First-principles data

crystal & symmetry & case & method & remark & result \\
\hline
intermediate that forms when the F⁻ ion cleaves the Ge–O bond of an aqueous Ge(OH)$_3$-OGe(OH)$_3$ cluster representing GeO$_2$ & - & 6 further explicit waters, etchant at 1 mol/L, associative path; at this point: adduct & B3LYP-D4/C-PCM & - & germanium–oxygen separation along the bond to the leaving group 1.860 angstrom; Ge–F distance to the incoming group 1.884 angstrom; angle of the new bond relative to the bond to the leaving group 179 degrees \\
Mo on Al's site near the interface of amorphous Al2O3 on monolayer MoS2 & - & 2.0 Å into the amorphous Al2O3 from interface 1, at a site bonded to 4 O & r2SCAN+rVV10 & one site in one model; includes a wider rearrangement of the stack; the defect moves or rebonds away from this site; not converged with the cell's size; an unsure charge correction; the same calculation in HSE06 missed its lab check & effective Hubbard correlation energy U of the defect at charge +2 1.31 eV \\
N adatom on the stepped Mo(321) surface & - & the most weakly bound atom of an adsorbed layer of 5.4 N atoms/nm² (3 per cell), with the others left on the surface, most stable site & rev-vdW-DF2 & - & smallest of the three nitrogen vibration frequencies in the rigid-lattice approximation 332 cm-1; median of the three nitrogen vibration frequencies in the rigid-lattice approximation 449 cm-1; ν$_{max}$(N) (highest of 3 modes, fixed host) 580 cm-1 \\
the reaction Ru(CH3C(O)CHC(CH2)O)* → Ru* + CH3C(O)CHC(CH2)O* on Al/Ru-terminated RuAl(110) & - & - & optB88-vdW//rev-vdW-DF2 & the same calculation in rev-vdW-DF2 missed its lab check; the saddle has no imaginary mode on a rigid slab & activation barrier relative to the adsorbed reactant 0.61 eV \\
wurtzite aluminium nitride & P6$_3$mc & yttrium–nitrogen defect pair (Y$_\text{Al}$–N$_\text{i}$), charge +1, spin 1, about C1 symmetry & PBEsol on HSE06 geometries & - & N↑ − N↓ summed over all Al atoms 0.15 electrons; N↑ − N↓ summed over all N atoms 1.79 electrons; N↑ − N↓ summed over all Y atoms 0.06 electrons \\
ZrSSe (S-Zr-Se from the top) on SnS$_2$ in the AbC AbC stacking & - & sites lettered from the bottom, anions in capitals, strained to a common lattice & optB86b-vdW & not checked against measurements; sensitive to the choice of valence shells & interlayer distance between facing atomic planes 2.923 angstrom \\
bulk crystalline AgCl & Fm-3m & etch reaction AgCl(s) + DME(g) → AgCl(DME)(g) (DME = 1,2-dimethoxyethane) & rev-vdW-DF2//r2SCAN+rVV10 & only r2SCAN+rVV10 has a lab check's verdict & ΔE$_{rxn}$ per atom removed (overall reaction) 1.01 eV \\
oxidation of Si(OH)F$_2$-CH$_3$ (a cluster model of low-k organosilicate glass, OSG) at the Si-C bond by H$_2$O$_2$ in the presence of F⁻ in water & - & 3 further explicit waters, etchant at 1 mol/L, its parts already together, multistep oxidation & LC-ωPBE-D3(BJ)/SMD//B3LYP-D4 & this method missed its lab check & largest free energy barrier at 25 °C measured from the reactants or any preceding minimum 152.5 kJ/mol; log₁₀(k$_{TST}$/s⁻¹) per bond (25 °C, [preassociated etchant] = 1 M) -13.9 \\